* YbClF in P4/nmm: r2SCAN meta-GGA pressure coefficient of the mean refractive index 19.65 10⁻³ per GPa, highest photoelastic stress coefficient 13.52 per TPa, maximum acousto-optical figure of merit n⁶p²/(ρv³) for longitudinal sound waves 33.4 10⁻¹⁵ s³/kg
* RbIF2 in C2/m: r2SCAN+rVV10 pressure coefficient of the mean refractive index 51.49 10⁻³ per GPa, maximum acousto-optical figure of merit n⁶p²/(ρv³) for longitudinal sound waves 88.8 10⁻¹⁵ s³/kg, largest Brillouin scattering figure of merit n⁷p²/ρv 492.2 10⁻⁹ m² s/kg
* RbCl3 in I4/mcm: r2SCAN meta-GGA pressure coefficient of the mean refractive index 77.40 10⁻³ per GPa, maximum acousto-optical figure of merit n⁶p²/(ρv³) for longitudinal sound waves 282.44 10⁻¹⁵ s³/kg, largest Brillouin scattering figure of merit n⁷p²/ρv 4973.7 10⁻⁹ m² s/kg
* tellurium(IV) oxide (TeO2) in P212121: r2SCAN+rVV10 pressure coefficient of the mean refractive index 31.54 10⁻³ per GPa, highest photoelastic stress coefficient 26.56 per TPa, maximum acousto-optical figure of merit n⁶p²/(ρv³) for longitudinal sound waves 95.23 10⁻¹⁵ s³/kg, largest Brillouin scattering figure of merit n⁷p²/ρv 934 10⁻⁹ m² s/kg
* CsAsH2 in Cmcm: r2SCAN+rVV10 pressure coefficient of the mean refractive index 64.11 10⁻³ per GPa, highest photoelastic stress coefficient 33.45 per TPa, maximum acousto-optical figure of merit n⁶p²/(ρv³) for longitudinal sound waves 143.93 10⁻¹⁵ s³/kg, largest Brillouin scattering figure of merit n⁷p²/ρv 1376 10⁻⁹ m² s/kg
* beta-vanadium oxyphosphate in Pnma: r2SCAN+rVV10 pressure coefficient of the mean refractive index 18.32 10⁻³ per GPa, highest photoelastic stress coefficient 11.52 per TPa, maximum acousto-optical figure of merit n⁶p²/(ρv³) for longitudinal sound waves 30 10⁻¹⁵ s³/kg, largest Brillouin scattering figure of merit n⁷p²/ρv 1094.7 10⁻⁹ m² s/kg
* KAuS in Cmcm: r2SCAN+rVV10 pressure coefficient of the mean refractive index 49.51 10⁻³ per GPa, highest photoelastic stress coefficient 36.77 per TPa, maximum acousto-optical figure of merit n⁶p²/(ρv³) for longitudinal sound waves 122.7 10⁻¹⁵ s³/kg, largest Brillouin scattering figure of merit n⁷p²/ρv 1272.3 10⁻⁹ m² s/kg
* RbBiS2 in R-3m: r2SCAN+rVV10 pressure coefficient of the mean refractive index 6.72 10⁻³ per GPa, highest photoelastic stress coefficient 46.3 per TPa, maximum acousto-optical figure of merit n⁶p²/(ρv³) for longitudinal sound waves 14.63 10⁻¹⁵ s³/kg, largest Brillouin scattering figure of merit n⁷p²/ρv 468.9 10⁻⁹ m² s/kg
* PbCuSF in P4/nmm: r2SCAN+rVV10 pressure coefficient of the mean refractive index -2.02 10⁻³ per GPa, highest photoelastic stress coefficient 28.3 per TPa, maximum acousto-optical figure of merit n⁶p²/(ρv³) for longitudinal sound waves 15.13 10⁻¹⁵ s³/kg, largest Brillouin scattering figure of merit n⁷p²/ρv 290.1 10⁻⁹ m² s/kg
* Ba2LuSbO6 in Fm-3m: r2SCAN meta-GGA pressure coefficient of the mean refractive index 0.12 10⁻³ per GPa, highest photoelastic stress coefficient 2.48 per TPa, maximum acousto-optical figure of merit n⁶p²/(ρv³) for longitudinal sound waves 0.16 10⁻¹⁵ s³/kg, largest Brillouin scattering figure of merit n⁷p²/ρv 9.5 10⁻⁹ m² s/kg
* CsInSBr2 in Pmc21: r2SCAN+rVV10 pressure coefficient of the mean refractive index 56.04 10⁻³ per GPa, highest photoelastic stress coefficient 20.1 per TPa, maximum acousto-optical figure of merit n⁶p²/(ρv³) for longitudinal sound waves 104.2 10⁻¹⁵ s³/kg, largest Brillouin scattering figure of merit n⁷p²/ρv 640.2 10⁻⁹ m² s/kg
* LuBi2O4I in P4/mmm: r2SCAN meta-GGA pressure coefficient of the mean refractive index 8.76 10⁻³ per GPa, highest photoelastic stress coefficient 17.92 per TPa, maximum acousto-optical figure of merit n⁶p²/(ρv³) for longitudinal sound waves 18.7 10⁻¹⁵ s³/kg
* RbTl3(TeO3)2 in P21: r2SCAN+rVV10 pressure coefficient of the mean refractive index 54.11 10⁻³ per GPa, highest photoelastic stress coefficient 61.8 per TPa, maximum acousto-optical figure of merit n⁶p²/(ρv³) for longitudinal sound waves 181.5 10⁻¹⁵ s³/kg, largest Brillouin scattering figure of merit n⁷p²/ρv 1013.6 10⁻⁹ m² s/kg
* Tl4BaV2O8 in P42/mnm: r2SCAN meta-GGA pressure coefficient of the mean refractive index 28.84 10⁻³ per GPa, highest photoelastic stress coefficient 40.98 per TPa, maximum acousto-optical figure of merit n⁶p²/(ρv³) for longitudinal sound waves 86.43 10⁻¹⁵ s³/kg, largest Brillouin scattering figure of merit n⁷p²/ρv 899.8 10⁻⁹ m² s/kg
* caesium thiocyanate (CsSCN) in Pnma: r2SCAN+rVV10 pressure coefficient of the mean refractive index 38.82 10⁻³ per GPa, highest photoelastic stress coefficient 71.69 per TPa, maximum acousto-optical figure of merit n⁶p²/(ρv³) for longitudinal sound waves 73.8 10⁻¹⁵ s³/kg, largest Brillouin scattering figure of merit n⁷p²/ρv 844.6 10⁻⁹ m² s/kg
* Cs2CaH4 in I4/mmm: r2SCAN+rVV10 pressure coefficient of the mean refractive index 26.52 10⁻³ per GPa, highest photoelastic stress coefficient 6.5 per TPa, maximum acousto-optical figure of merit n⁶p²/(ρv³) for longitudinal sound waves 15.06 10⁻¹⁵ s³/kg, largest Brillouin scattering figure of merit n⁷p²/ρv 221.5 10⁻⁹ m² s/kg